Calculated properties

## AgAs27IIn27 (R3, no. 146)
HSEsol results
theoretical density: 5.70 g/cm³
formation energy with respect to competing phases: 24 meV/atom

## Ba2Mo2O4(OH)F7 (P-1)
DFT-r2SCAN results
theoretical density: 4.78 g/cm³
formation energy with respect to competing phases: 9 meV/atom
E_coh per atom: 5.14 eV/atom

## BeP4Si2Zn (I-4, no. 82)
r2SCAN+rVV10 results
theoretical density: 2.99 g/cm³
formation energy with respect to competing phases: 10 meV/atom
E_coh per atom: 4.09 eV/atom

## CuF6Ta (R-3, no. 148)
DFT-r2SCAN results
theoretical density: 5.32 g/cm³
formation energy with respect to competing phases: 54 meV/atom
E_coh per atom: 5.02 eV/atom

## thallium tellurite (P-3, no. 147)
DFT-r2SCAN results
theoretical density: 7.51 g/cm³
formation energy with respect to competing phases: 55 meV/atom
E_coh per atom: 3.43 eV/atom

## Lu2Y2C3 (Cmmm)
r2SCAN+rVV10 results
theoretical density: 7.52 g/cm³
formation energy with respect to competing phases: 94 meV/atom
E_coh per atom: 6.26 eV/atom
DOS(EF): 0.48 per eV per atom

## Cs2O12PbW3 (P213, no. 198)
DFT-r2SCAN results
theoretical density: 7.00 g/cm³
formation energy with respect to competing phases: 10 meV/atom
E_coh per atom: 5.61 eV/atom

## GeS36SnTi20 (P3m1, no. 156)
DFT-r2SCAN results
theoretical density: 3.32 g/cm³
formation energy with respect to competing phases: 19 meV/atom
E_coh per atom: 5.05 eV/atom
DOS(EF): 0.48 per eV per atom

## Zr2Te (P4/nmm)
DFT-r2SCAN results
theoretical density: 6.76 g/cm³
formation energy with respect to competing phases: 69 meV/atom
E_coh per atom: 5.22 eV/atom
DOS(EF): 0.51 per eV per atom

## Ag3Al4GaTe16Zn8 (P-4m2, no. 115)
HSEsol results
theoretical density: 5.38 g/cm³
formation energy with respect to competing phases: 59 meV/atom

## Ge3La3Th2 (P63/mcm, no. 193)
DFT-r2SCAN results
theoretical density: 7.78 g/cm³
formation energy with respect to competing phases: 84 meV/atom
E_coh per atom: 5.15 eV/atom
DOS(EF): 0.80 per eV per atom

## BiO16Sc3Ti5 (C2/m, no. 12)
DFT-r2SCAN results
theoretical density: 4.46 g/cm³
formation energy with respect to competing phases: 50 meV/atom
E_coh per atom: 6.57 eV/atom